Simulation summary

| Crystal | Space group | Method | Result |
|---|---|---|---|
| Al3Au8Cu2 | Cmmm | DFT (r2SCAN) | states at the Fermi level per eV per atom of its element (Cu 3d) 0.11; states at the Fermi level per eV per atom of its element (Au 5d) 0.088; states at the Fermi level per eV per atom of its element (Al 3p) 0.32 |
| Cu2PtTiZn | P21/m | DFT (r2SCAN) | nearest neighbours (Cu–Cu) 2.56 Å; nearest neighbours (Ti–Cu) 2.59 Å; nearest neighbours (Pt–Zn) 2.61 Å |
| Cu2F8Ti | C2/m | DFT (r2SCAN) | elastic constant (C46) 3.4 GPa |
| V2OF7 | Cm | r²SCAN+U+rVV10 | nearest neighbours (V–O) 1.56 Å; nearest neighbours (V–F) 1.71 Å |
| NbRh5Zr2 | Pbam | DFT (r2SCAN) | resistivity times mean free path along worst axis 25.7 ×10⁻¹⁶ Ω m² |
| CdNpO6Ti | P-31c | DFT (r2SCAN) | magnetisation 0.099 T |
| H6SiSr | R-3m | DFT (r2SCAN) | energy of formation -0.27 eV per atom |
| AgNi2Te3 | P-3m1 | DFT (r2SCAN) | electrons per atom (filled shells, Te 5p) 4.3; band centre from the Fermi level (filled shells, Te 5p) -3.29 eV |
| Br6RbRuZn | P312 | r²SCAN+rVV10 | net moment 0.11 μB per atom |
| Ba3ScUS6 | R-3c | r²SCAN+rVV10 | energy above hull 0.0 meV/atom; cohesive energy 5.55 eV/atom; density 5.01 g/cm³; formation energy with spin-orbit coupling -2.330 eV/atom |
| Pt4Y3 | R-3 | DFT (r2SCAN) | states at Fermi level with spin-orbit coupling 0.36 per eV per atom; cohesive energy with spin-orbit coupling 5.93 eV/atom |
| K3O4Tl2 | C2/c | DFT (r2SCAN) | reflectance (450 nm) 13 %; reflectance (550 nm) 9 %; reflectance (633 nm) 10 %; reflectance (650 nm) 10 % |